Calculated properties

- Zr3TiN4O2 (Cm): r²SCAN calculated VBM–CBM gap 1.63 eV
- SnZr2S6 (P-3m1, trigonal): rVV10 volume per atom 23.2 Å^3/atom
- CuAuPd2 (P4/mmm, tetragonal): r2SCAN-L electronic DOS in a window of about ±0.2 eV centered on the Fermi energy 0.687 states/eV per atom, mean Fermi speed 4.410 10⁵ m/s
- Mo2W2NbTa3 (I4mm, tetragonal): MACE-MPA-0 (machine-learned potential) Hill shear modulus 84.42 GPa, E_VRH 230.1 GPa, highest phonon frequency at q = 0 for the cell used in the calculation 225.9 cm⁻¹, mixing energy relative to Ta2WMo and Nb2WMo in the P4/mmm structure 1.327 meV/atom, Hill-averaged Poisson ratio 0.363, polycrystalline longitudinal sound velocity 5.183 km/s
- CdAg2GeTe4 (I-42m, tetragonal): PBE0 calculated VBM–CBM gap 1.18 eV
- TiHfMg2N4 (P2/m, monoclinic): PET-OMAD-S (machine-learned potential) wavenumber of the lowest-lying optical phonon at the Brillouin zone centre (negative if imaginary) -117.8 cm⁻¹
- CaRhP (P-6m2): LDA E_f -1.03 eV/atom
- AlIn4As3Sb2 (R3m, rhombohedral), +0.75% biaxial strain in the (0001) plane: AM05 electronic DOS in a window of about ±0.2 eV centered on the Fermi energy 0.041 states/eV per atom